Simulation summary

[HSE06+D3] CO2 [Pbcn]: relative energy vs. the Pa-3 polymorph = 10.97 meV per atom